Relaxed structures from a DFT study of the reaction N-H* + SiH2Cl2 → N-SiH2Cl* + HCl (first ligand exchange) on TiN(111), with a full layer of NH in the places of the next N

They can include metastable forms and reference structures, such as a clean host or a free molecule. Learned potentials proposed many of the starting structures, and made any amorphous part.

A slab (ClH13N48O12SiTi48), relaxed in r2SCAN+rVV10 with the first 48 atoms held:
123
Lattice="10.3475 0 0 -5.1737 8.9612 0 0 0 27.5" pbc="T T F"
O 1.725 0 6
O 6.898 0 6
O -0.862 1.494 6
O 4.312 1.494 6
O 1.725 2.987 6
O 6.898 2.987 6
O -0.862 4.481 6
O 4.312 4.481 6
O -3.449 5.974 6
O 1.725 5.974 6
O -0.862 7.468 6
O 4.312 7.468 6
Ti 3.449 0 6.95
Ti 8.623 0 6.95
Ti 0.862 1.494 6.95
Ti 6.036 1.494 6.95
Ti -1.725 2.987 6.95
Ti 3.449 2.987 6.95
Ti 0.862 4.481 6.95
Ti 6.036 4.481 6.95
Ti -1.725 5.974 6.95
Ti 3.449 5.974 6.95
Ti -4.312 7.468 6.95
Ti 0.862 7.468 6.95
N 0 0 8.17
N 5.174 0 8.17
N 2.587 1.494 8.17
N 7.761 1.494 8.17
N 0 2.987 8.17
N 5.174 2.987 8.17
N -2.587 4.481 8.17
N 2.587 4.481 8.17
N 0 5.974 8.17
N 5.174 5.974 8.17
N -2.587 7.468 8.17
N 2.587 7.468 8.17
Ti 1.725 0 9.389
Ti 6.898 0 9.389
Ti -0.862 1.494 9.389
Ti 4.312 1.494 9.389
Ti 1.725 2.987 9.389
Ti 6.898 2.987 9.389
Ti -0.862 4.481 9.389
Ti 4.312 4.481 9.389
Ti -3.449 5.974 9.389
Ti 1.725 5.974 9.389
Ti -0.862 7.468 9.389
Ti 4.312 7.468 9.389
N 3.45 0.001 10.61
N 8.622 -0.001 10.612
N 0.862 1.494 10.61
N 6.036 1.494 10.612
N -1.725 2.986 10.612
N 3.449 2.989 10.611
N 0.862 4.48 10.612
N 6.035 4.482 10.609
N -1.723 5.974 10.61
N 3.449 5.976 10.613
N -4.31 7.468 10.61
N 0.863 7.468 10.612
Ti 0 -0.001 11.834
Ti 5.176 0.002 11.836
Ti 2.587 1.495 11.828
Ti 7.759 1.491 11.837
Ti -0.001 2.985 11.833
Ti 5.174 2.991 11.832
Ti -2.588 4.481 11.828
Ti 2.585 4.484 11.838
Ti 0.002 5.974 11.837
Ti 5.174 5.975 11.834
Ti -2.583 7.468 11.83
Ti 2.585 7.47 11.842
N 1.725 0.001 13.046
N 4.312 1.495 13.048
N 6.899 2.987 13.05
N -0.863 4.479 13.049
N -3.449 5.973 13.047
N 6.9 -0.001 13.059
N 9.483 1.49 13.053
N 1.725 2.987 13.05
N 4.31 4.485 13.054
N 1.726 5.976 13.058
N -0.857 7.468 13.052
N 4.308 7.467 13.054
Ti 8.63 0.008 14.293
Ti 0.865 1.497 14.285
Ti 6.039 1.489 14.287
Ti -1.722 2.992 14.284
Ti 3.453 2.985 14.283
Ti 0.866 4.485 14.287
Ti 6.037 4.48 14.285
Ti -1.729 5.976 14.279
Ti 3.456 5.97 14.293
Ti -4.313 7.47 14.277
Ti 0.854 7.467 14.286
Ti -1.728 8.958 14.28
N 0.009 0.006 15.344
N 5.182 5.97 15.345
N 5.168 0 15.353
N 2.589 1.493 15.353
N 7.763 1.496 15.357
N 0.002 2.991 15.354
N 5.175 2.984 15.354
N -2.586 4.482 15.354
N 2.59 4.479 15.355
N -0.005 5.974 15.353
N -2.589 7.468 15.351
N 2.6 7.468 15.424
H 5.125 0.041 16.365
H 2.582 1.488 16.367
H 7.76 1.522 16.372
H 0 2.979 16.369
H 5.175 2.995 16.369
H 2.584 4.452 16.37
H 7.753 4.485 16.368
H -0.054 5.926 16.365
H 5.189 6.01 16.359
H -2.605 7.469 16.365
H 5.186 8.926 16.358
Si 2.393 7.463 17.092
H 1.721 6.247 17.619
H 1.689 8.659 17.624
Cl 4.183 7.485 18.203

A slab (ClH13N48O12SiTi48), relaxed in r2SCAN+rVV10 with the first 48 atoms held:
123
Lattice="10.3475 0 0 -5.1737 8.9612 0 0 0 27.5" pbc="T T F"
O 1.725 0 6
O 6.898 0 6
O -0.862 1.494 6
O 4.312 1.494 6
O 1.725 2.987 6
O 6.898 2.987 6
O -0.862 4.481 6
O 4.312 4.481 6
O -3.449 5.974 6
O 1.725 5.974 6
O -0.862 7.468 6
O 4.312 7.468 6
Ti 3.449 0 6.95
Ti 8.623 0 6.95
Ti 0.862 1.494 6.95
Ti 6.036 1.494 6.95
Ti -1.725 2.987 6.95
Ti 3.449 2.987 6.95
Ti 0.862 4.481 6.95
Ti 6.036 4.481 6.95
Ti -1.725 5.974 6.95
Ti 3.449 5.974 6.95
Ti -4.312 7.468 6.95
Ti 0.862 7.468 6.95
N 0 0 8.17
N 5.174 0 8.17
N 2.587 1.494 8.17
N 7.761 1.494 8.17
N 0 2.987 8.17
N 5.174 2.987 8.17
N -2.587 4.481 8.17
N 2.587 4.481 8.17
N 0 5.974 8.17
N 5.174 5.974 8.17
N -2.587 7.468 8.17
N 2.587 7.468 8.17
Ti 1.725 0 9.389
Ti 6.898 0 9.389
Ti -0.862 1.494 9.389
Ti 4.312 1.494 9.389
Ti 1.725 2.987 9.389
Ti 6.898 2.987 9.389
Ti -0.862 4.481 9.389
Ti 4.312 4.481 9.389
Ti -3.449 5.974 9.389
Ti 1.725 5.974 9.389
Ti -0.862 7.468 9.389
Ti 4.312 7.468 9.389
N 3.451 0 10.611
N 8.623 0 10.612
N 0.863 1.493 10.609
N 6.036 1.494 10.611
N -1.725 2.987 10.61
N 3.449 2.988 10.61
N 0.862 4.48 10.611
N 6.035 4.482 10.61
N -1.723 5.975 10.61
N 3.449 5.976 10.613
N -4.31 7.468 10.611
N 0.864 7.468 10.611
Ti 5.177 0.001 11.836
Ti 2.588 1.493 11.828
Ti 7.759 1.493 11.835
Ti -0.001 2.984 11.831
Ti 5.174 2.991 11.832
Ti -2.588 4.482 11.827
Ti 2.586 4.482 11.834
Ti 0.003 5.975 11.834
Ti 5.174 5.977 11.837
Ti -2.584 7.469 11.832
Ti 2.588 7.471 11.842
Ti -5.173 8.959 11.835
N 1.726 -0.001 13.049
N 4.311 1.493 13.049
N 1.725 2.987 13.046
N 6.897 2.988 13.049
N -0.863 4.481 13.046
N 9.483 1.489 13.052
N 4.31 4.485 13.054
N -3.449 5.974 13.05
N 1.727 5.977 13.053
N -0.858 7.469 13.053
N 4.309 7.468 13.057
N 1.726 8.96 13.058
Ti 3.446 -0.001 14.286
Ti 8.63 0.01 14.288
Ti 0.865 1.5 14.277
Ti 6.039 1.488 14.285
Ti -1.721 2.991 14.278
Ti 3.45 2.987 14.283
Ti 0.863 4.484 14.279
Ti 6.037 4.477 14.288
Ti -1.728 5.975 14.284
Ti 3.452 5.968 14.292
Ti 0.855 7.465 14.29
Ti 6.033 7.469 14.285
N 0.002 2.991 15.349
N 2.587 4.472 15.343
N -0.008 5.97 15.344
N 0.003 0.006 15.353
N 5.171 -0.001 15.357
N 2.586 1.493 15.353
N 7.764 1.499 15.353
N 5.175 2.985 15.354
N 7.76 4.479 15.353
N 5.175 5.971 15.356
N -2.59 7.468 15.355
N 2.582 7.458 15.424
H 0.066 0.024 16.365
H 5.152 0.012 16.371
H 2.584 1.503 16.368
H 7.75 1.56 16.365
H 0.011 3.005 16.364
H 5.164 2.982 16.368
H -2.576 4.482 16.367
H 2.552 4.487 16.358
H 0.024 5.949 16.358
H 5.201 5.966 16.37
H -2.579 7.462 16.37
Si 2.683 7.636 17.092
H 4.071 7.625 17.623
H 1.982 8.833 17.623
Cl 1.785 6.084 18.201
